First-principles data

At the PET-MAD-S 1.6+D3(BJ) (machine-learned potential) level, Hf3S4Se2 (C2/m) (remark: without LO-TO splitting) shows a highest phonon wavenumber at q = 0 (without LO–TO splitting) of 316 cm-1.